Simulation summary

Q: What does MACE-MPA-0 (machine-learned potential) give for a neutral arsenic-on-antimony antisite defect (next to 4 In) in In<sub>5</sub>Al<sub>2</sub>As<sub>4</sub>Sb<sub>3</sub> [Cm, monoclinic] (28-atom supercell, referenced to the pure elements)?
A: The defect formation enthalpy ΔH<sub>f</sub> is -0.35 eV.

Q: What does MACE-MPA-0+D3(BJ) (machine-learned potential) give for ordered Mg<sub>0.25</sub>Zn<sub>0.5</sub>Hg<sub>0.25</sub>Te [I-4, tetragonal]?
A: The mean atomic volume is 31.3 Å³/atom.